Computed values

Ra2AlAmO5 (P21) / DFT (r2SCAN) / electron band mass 15.00 mₑ